First-principles data

Si(100)-(2×1), with one F on each dimer atom, etch step (*O)(*Si)(*SiF)SiF + HF(g) → (*O)(*SiF)SiF2 + *SiH (HF breaking the Si-Si back bond; O inserted in one of its back bonds), 1.18 nm² cell by r2SCAN+rVV10 -> Si-F distance at the transition state (a bond that the reaction forms) 1.88 Å, Si-H distance at the transition state (a bond that the reaction forms) 2.11 Å, fluorine–hydrogen separation in the transition state for the bond that breaks 1.01 Å, TS bond distance of the Si–Si bond cleaved in the reaction 2.79 Å, TS imag. freq. (lower limit) 367 1/cm